Simulation summary

| compound | space group | case | functional | remark | result |
|---|---|---|---|---|---|
| hexagonal gallium(III) nitride | - | complex of a Mg substitutional on Ga and a Ca substitutional on Ga | HSE | - | Eb for Ca_{Ga}× + Mg_{Ga}× -> (Ca_{Ga}-Mg_{Ga})× (positive = bound) 0.52 eV; Eb for Ca_{Ga}× + Mg_{Ga}′ -> (Ca_{Ga}-Mg_{Ga})′ (positive = bound) 0.27 eV; Eb for Ca_{Ga}′ + Mg_{Ga}′ -> (Ca_{Ga}-Mg_{Ga})′′ (positive = bound) -0.52 eV |
| rutile GeO2 | P42/mnm | Si on Ge's site next to a vacancy of Ge | PBE0 | Si_Ge–v_Ge can rearrange into a lower defect; v_Ge can rearrange into a lower defect | Eb for Si_{Ge}× + V_{Ge}′′ -> (Si_{Ge}-V_{Ge})′′ (positive = bound) 0.19 eV; Eb for Si_{Ge}× + V_{Ge}′′′ -> (Si_{Ge}-V_{Ge})′′′ (positive = bound) 0.31 eV |
| HfO2 | Pca21 | Sr on Hf's site next to Ta on Hf's site | r²SCAN | the host may rearrange around Sr_Hf–Ta_Hf(+1) | Eb for Sr_{Hf}× + Ta_{Hf}• -> (Sr_{Hf}-Ta_{Hf})• (positive = bound) 0.26 eV |
| alpha-beryllia | - | complex of a Be monovacancy and a F substitutional on O | PBE0 | - | Eb for F_{O}• + V_{Be}• -> (F_{O}-V_{Be})•• (positive = bound) 0.27 eV; Eb for F_{O}• + V_{Be}× -> (F_{O}-V_{Be})• (positive = bound) 1.22 eV; Eb for F_{O}• + V_{Be}′ -> (F_{O}-V_{Be})× (positive = bound) 1.83 eV; Eb for F_{O}• + V_{Be}′′ -> (F_{O}-V_{Be})′ (positive = bound) 2.44 eV; Eb for F_{O}′ + V_{Be}′′ -> (F_{O}-V_{Be})′′′ (positive = bound) -0.19 eV |
| carbon (C) | #227 | complex of Be on a lattice site and B on a lattice site | HSE | - | Eb for B_{C}′ + Be_{C}• -> (B_{C}-Be_{C})× (positive = bound) 2.02 eV; Eb for B_{C}′ + Be_{C}× -> (B_{C}-Be_{C})′ (positive = bound) 1.42 eV; Eb for B_{C}′ + Be_{C}′ -> (B_{C}-Be_{C})′′ (positive = bound) -0.96 eV |
| diamond cubic Si | Fd-3m | B on Si's site next to interstitial Li | HSE | - | Eb for B_{Si}′ + Li_{i}• -> (B_{Si}-Li_{i})× (positive = bound) 0.49 eV |
| monoclinic zirconium oxide | - | complex of a Ca substitutional on Zr and a Ca substitutional on Zr | HSE | - | Eb for EF = Ev + Eg/2 (positive = bound) -0.65 eV; Eb for n-type limit, EF = Ec (positive = bound) -0.65 eV |
| hafnium orthosilicate (HfSiO4) | #141 | complex of a H interstitial and a N substitutional on O | HSE | N_O–H_i(-2) is lower with its parts further apart | Eb for N_{O}′ + H_{i}′ -> (N_{O}-H_{i})′′ (positive = bound) -0.48 eV |